DFT results

Crystal, Symmetry, System, Method, Remark, Surface energy per unit area [J m-2]
GeSiO4, "Cmmm, No. 65", "(010) surface, 12.3 Å film", DFT-PBEsol, -, 1.1
PdAuSn2, "P-3m1, No. 164", "(10-10) surface, 3.7 Å film", SevenNet-l3i5 (machine-learned potential), -, 0.5
Ta2O5, "Cmmm, No. 65", "(010) surface, 6.5 Å film", DFT-PBEsol, -, 0.8
Nb3AsP2, "Imm2, No. 44", "(010) surface, 15.2 Å film", PET-OMat-S (machine-learned potential), -, 2.3
GaAlN2, "Cm, No. 8", "(010) surface, 6.3 Å film", PBE+D3, doubtful: it includes the strain energy of another functional's geometry, 2.3
CsI, Fm-3m, "(110) surface, 16.7 Å film", DFT-PBE, -, 0.1
MoC, "F-43m, No. 216", "(110) surface, 9.9 Å film", DFT-PBE, doubtful: it includes the strain energy of another functional's geometry, 1.8
alpha-PbO2-type GeO2, -, "(010) surface, 8.1 Å film", DFT-PBEsol, doubtful: it includes the strain energy of another functional's geometry, 1.6